DFT results

formula & theory & remark & result \\
\hline
monoclinic Ta₂Se₃(101̄)/rhombohedral NaTlO₂(101̄4) stack & r2SCAN+rVV10 & - & shortest distance across 1.80 Å; interface dipole 0.681 eV \\
P63/mmc Lu(10-10) on Pnma NiSi(111) & r2SCAN+rVV10 & - & work of separation 3.96 J/m²; shortest distance across 2.53 Å; contact potential -0.853 eV \\
cubic BAs(100) on a cubic CsH(100) substrate, lattice match 2 & r2SCAN+rVV10 with HSE06 band edges & - & valence offset (film less substrate) -0.0271 eV; conduction offset (film less substrate) -1.49 eV \\
fcc Pt(100)/tetragonal Sr₃Ti₂O₇(001) stack, lattice match 2 & r2SCAN+rVV10 & this method failed a lab check: work of separation & work of separation 1.41 J/m² \\